| Formula | Symmetry | Case | Theory | Result |
|---|---|---|---|---|
| Cs2 H4 Mg1 | I4/mmm | - | hybrid DFT (HSE06) | formation energy -0.26 eV per atom |
| C2 In1 Pd1 Ti4 | P-6m2 | - | DFT (PBEsol) | volume 13.7 Å³ per atom |
| Hf2 N6 Ta1 V3 | R32 | in the Hf2TaNb3N6 lattice | AM05 | density of states within about 0.4 eV of the Fermi level 0.498 states/eV per atom |
| HfTaPd10 | C2/m | - | hybrid DFT (HSE06) | calculated band gap 0.00 eV |